Crystal  Symmetry  Case  Functional  Remark  Result
SiHCl3 on Ru(0001)-(1×1)-H with H in fcc hollow sites  -  0.99 intact molecules per nm²  r²SCAN+rVV10  -  deformation energy of the surface 0.00 eV; energy cost of distorting the adsorbate from its free geometry to its adsorbed geometry 0.00 eV; interaction energy of the deformed adsorbate and surface -0.42 eV; change in nonlocal dispersion energy on adsorption -0.34 eV; ΔZPE_ads 0.01 eV; highest-frequency harmonic mode of the adsorbate 2298 cm^-1
gaseous VO(OH)2  -  name: dihydroxooxovanadium  binary-encounter-Bethe (BEB) theory on Hartree-Fock orbitals with an ωB97M-V threshold  not checked against measurements; its ionization threshold is unsure; Hartree-Fock's electronic state may differ from DFT's  Maxwellian electron-impact ionization rate coefficient at Te = 2 eV 1.3e-16 m³/s; Maxwellian electron-impact ionization rate coefficient at Te = 3 eV 1e-15 m³/s; Maxwellian electron-impact ionization rate coefficient at Te = 5 eV 7.5e-15 m³/s; Maxwellian electron-impact ionization rate coefficient at Te = 10 eV 4.4e-14 m³/s
gaseous Ir(hfac)(CO)2  -  name: dicarbonyl(hexafluoroacetylacetonato)iridium  ωB97X-D3(BJ)  -  ZPVE 2.356 eV
amorphous Si3N4 with surface densities of 4.3 NH2 and 4.3 NH per nm²  -  reaction N-H* + MoO2Cl2 → N-MoO2Cl* + HCl at a full inhibitor layer of butylamine (bound by BuNH2 → C4H11N*; 1.7 per nm²), less one molecule per cell,, lateral cell area: 1.16 nm²  r²SCAN+rVV10  not checked against measurements; its edge-sharing tetrahedra may be unusually reactive; one patch of a glass that a learned potential made; the slab has a lower form  reaction energy including product desorption, relative to the separated reactants -0.63 eV
reaction Ti(N(CH3)2)* → Ti(CH3NCH2)* + H* on Si-terminated C54-TiSi2(111)  -  -  rev-vdW-DF2  this method missed its lab check; the barrier may be too low, as DFT didn't follow the whole path  Ea from the adsorbed reactant 1.06 eV
solid Cd(C8H20N2)(hfac)2 (C8H20N2 has SMILES CCN(C)CCN(C)CC)  -  molecular solid with P21/c symmetry, 4-formula-unit primitive cell, idealized ordered version of a disordered crystal  PBE0-D4//rev-vdW-DF2  the same calculation in rev-vdW-DF2 missed its lab check on differences between like compounds  electronic sublimation energy (no vibrational corrections) 114.3 kJ/mol; heat of sublimation at 298 K (approximated as static energy − 2RT) 109.4 kJ/mol; dispersion component (D4) of the static energy of sublimation 117.1 kJ/mol
CH3Cl* → CH3* + Cl* on the Sc/Si-terminated ScSi(010) surface (lattice constants c < a < b)  -  -  RPBE//rev-vdW-DF2  the program warned about an electronic state  Ea from the adsorbed reactant 0.23 eV
gas-phase ligand exchange GeCl4 + Al(N(CH3)2)3 → GeCl3N(CH3)2 + Al(N(CH3)2)2Cl  -  -  r²SCAN-D4//ωB97X-D3(BJ)  not checked against measurements  ΔHr(T = 298 K) -51.8 kJ/mol
adsorbed AlH2I on Al-terminated RuAl(100)  -  -  rev-vdW-DF2  -  shortest Al-Ru distance (adsorbate Al, surface Ru) 2.55 Å; shortest adsorbate-surface Al-Al bond length 2.56 Å; shortest H-Al distance (adsorbate H, surface Al) 1.81 Å; d(Al–H) in the adsorbate 1.72 Å; d(Al–I) in the adsorbate 2.56 Å
the reaction Rh(acac)2* → Rh(CH3C(O)CC(CH3)O)(acac)* + H* on Al/Rh-terminated RhAl(110)  -  acac: acetylacetonate  optB88-vdW//rev-vdW-DF2  the same calculation in rev-vdW-DF2 missed its lab check; the barrier may be far too high, as the path may not begin at the reactant's lowest pose  Ea from the adsorbed reactant 0.86 eV
the gas-phase reaction WO2Br → WOBr + O  -  -  a collision-limit estimate on ωB97M(2)//PBE0-D3(BJ) with Lindemann falloff  not checked against measurements  log10 of the upper-bound rate coefficient in s⁻¹ (300 °C, 100 Pa N2 buffer gas) -48.6
a-InGaZnO4 model prepared by cooling at 270 K/ps  -  In atom (bonded to 6 O; 3.22 Å from the defect) at an O vacancy holding one H (charge -1; as H on metal; the missing O was bonded to 1 In, 1 Ga and 1 Zn; nearest metals Zn at 1.5 Å, Ga at 2.0 Å, In at 2.8 Å, In at 3.2 Å and Ga at 3.3 Å)  r²SCAN  not checked against measurements; a learned potential made the glass; it may ionize in a larger cell; metals trap two of the electrons, and in HSE06 such forms are almost never as stable as charge +1; without the cell's charged background, about 0.2 eV higher per unit of positive charge; with the core hole its sign may differ  initial-state In 1s core-level binding energy shift relative to the In average in the defect-free film 0.06 eV; initial-state In 1s core-level binding energy shift relative to the same atom in the defect-free structure 0.04 eV
wurtzite-type AlN with gadolinium substituted on 8.33% of the cation sites  -  stress-free, single Al44Gd4N48 special quasirandom structure, lowest-barrier path found without constraints for polarization reversal in 48 formula units  PBEsol  not checked against measurements  polarization switching barrier 70.4 meV per formula unit
α-cristobalite SiO2(101) with 4.9 single silanols per nm²  -  loss peak (mostly the O-H stretch of OH bonded to Si) in the infrared difference spectrum (after less before, reacting groups only, field normal to the surface, 20 cm-1 line width) of the step O-H* + GaMe3 → O-GaMe2* + CH4, 1.6 nm² cell  r²SCAN+rVV10  such values missed their lab check in r2SCAN+rVV10; the product may have lower forms  harmonic normal-mode frequency 3773 cm^-1
cubic diamond (C)  -  Ga_C center, total spin moment of 2 μB in the +1 charge state and 1 μB in the 0 charge state  HSE06  -  donor level (+/0) above Ev 0.09 eV; donor level (+/0) below Ec 5.20 eV
cobalt silicide (CoSi2)  Fm-3m, #225  1/2[1-10](111) slip, 1.52 Å between the planes across the cut, 3% out-of-plane tensile strain, constant-stress enthalpy including the work term of the normal load  r²SCAN  not checked against measurements  γus (normal relaxation only) 1723 mJ/m²; u_max/u_slip on the γ-line, with relaxation only perpendicular to the slip plane 0.5; theoretical shear strength from the maximum slope of the γ-surface slip path, with relaxation only perpendicular to the slip plane 15.58 GPa